Simulation summary

formula; case; theory; remark; result
unsupported (110) nanosheet comprising 6 cationic layers of t-HfO2 (P42/nmc); orientation referred to a 3.6 Å × 3.6 Å × 5.2 Å cell, in-plane strain ε_xx = ε_yy = +1.5%, uncovered faces, symmetry kept fixed; r2SCAN+rVV10; not checked against measurements; "bulk stress σ_xx at the same strain (x along the 5.12 Å in-plane cell edge, tension positive) 7.65 GPa; in-plane stress σ orthogonal to the 5.12 Å cell vector (bulk reference at the same strain, + tensile, − compressive) 5.21 GPa; unsigned in-plane shear stress of the strain-matched bulk in the direction of the 5.12 Å cell edge 0.00 GPa"
Mn-substituted m-phase ZrO2 (P21/c) with a Mn cation fraction of 3.12% and a compensating O-vacancy fraction of 1.56%; unstressed, disorder represented by a single Zr31MnO63 quasirandom cell; DFT-HSE06; -; "mean static relative permittivity at constant strain 19.0; smallest principal component of the clamped static dielectric tensor 16.3; middle principal static relative permittivity at fixed strain 19.7; highest principal static relative permittivity at constant strain 21.0"